According to transition-state theory on r2SCAN+rVV10, bis(ethylbenzene)molybdenum adsorbed on a full inhibitor layer of ethanol (bound by EtOH → C2H5O* + ½ H2; 5.9 per nm²) on bare Mo(110) (1.54 nm² cell, gas at 10 Pa) (remark: not checked against measurements; with estimated vibrations) has a common logarithm of the fraction of sites occupied by the intact molecule at equilibrium at 250 °C, disregarding reactions of -10.6.